DFT results

Crystal & Space group & Case & lab value & Functional & Remark & Formation energy [eV per atom] \\
\hline
ordered Ba0.5Sr0.5CuO4 & P1 & - & - & LAK & doubtful: it includes the strain energy of another functional's geometry & -1.4 \\
Al2Au3PdZr2 & P3m1 & - & - & DFT-PBEsol & - & -0.7 \\
CoPt2RuGe2 & P-6m2 & - & - & DFT (LDA) & - & -0.2 \\
Cs3SbO4 & Imm2 & - & - & DFT-PBEsol & - & -1.6 \\
Bi2In4Se9 & P-1 & - & - & r2SCAN+D3(BJ) & - & -0.6 \\
NbCoGe & Pnma & - & - & OFR2 & doubtful: it includes the strain energy of another functional's geometry & -0.5 \\
Cu3AgPd2 & I4/mmm & I4/mmm ordering, 56% unlike pairs & - & DFT-r2SCAN & - & -0.1 \\
Al2CdC & P63/mmc & - & - & AM05 & - & 0.1 \\
TiCuAg & P6/mmm & - & - & TM & doubtful: it includes the strain energy of another functional's geometry & 0.1 \\
PdMoTiTa & P4mm & - & - & mBEEF & - & -0.4 \\
C2H6Ca & P21/c & - & - & PET-OMat-S (machine-learned potential) & doubtful: it includes the strain energy of another functional's geometry & -0.2 \\
HfCa3GeO7 & I4mm & - & - & DFT-PBEsol & - & -2.8 \\
Ga8AuAg & C222 & - & - & DFT-PBEsol & - & 0.0 \\
rock-salt SnS & Fm-3m & - & SnS (Pnma): formation enthalpy = -24 kcal/mol (298 K) & DFT-HSE06 & doubtful: it includes the strain energy of another functional's geometry & -0.3 \\
Y6CP2S3 & C2/m & - & - & DFT-PBEsol & - & -1.8 \\
Al2Co3 & R-3m & - & - & DFT-PBEsol & - & -0.3 \\
palmierite-type Nb2Ba3O8 & R-3m & - & - & DFT-PBEsol & - & -3.0 \\
Al6IrNi3Pt2 & Amm2 & - & - & DFT-PBEsol & - & -0.8 \\
ordered Mg0.5Zn0.375Cd0.125S & C2 & - & - & PET-MAD-S 1.6 (machine-learned potential) & - & -1.3 \\
Ir2NiCuAl4 & Amm2 & - & - & DFT-HSE06 & - & -0.8 \\
NaBe4Bi3 & R-3m & - & - & DFT-HSE06 & doubtful: it includes the strain energy of another functional's geometry & 0.3 \\
delafossite CuScO2 & R-3m & - & - & r2SCAN+D3(BJ) & - & -2.6 \\
ZrNH & P4222 & - & - & SevenNet-l3i5 (machine-learned potential) & - & -0.8 \\
SnGa2Al2O8 & C2/m & - & - & MACE-MPA-0 (machine-learned potential) & - & -2.4 \\
PtNbS3Se & P3m1 & - & - & DFT-HSE06 & doubtful: it includes the strain energy of another functional's geometry & -0.7 \\
Cr6O & P-31m & - & - & DFT-r2SCAN & doubtful: the reference from which the result counts may be unsound & 0.1 \\
TiNiO3 & R3c & - & TiNiO3 (R-3): formation enthalpy = -1201 kJ/mol (298 K) & DFT-HSE06 & not the ground state; doubtful: it includes the strain energy of another functional's geometry & -2.6 \\
RuWTi2N4 & P-6m2 & - & - & DFT-PBEsol & - & -0.8 \\
Hf2FeSi2 & Immm & - & - & DFT (LDA) & doubtful: it includes the strain energy of another functional's geometry & -0.9 \\
Sn4ZnCu3La2 & P-4m2 & - & - & DFT-r2SCAN & - & -0.5 \\
Ti2CrIr2CuGa2 & Fmm2 & - & - & BEEF-vdW & doubtful: it includes the strain energy of another functional's geometry & -0.4 \\
K4Te3Se & Pm & - & - & DFT-PBEsol & - & -0.8 \\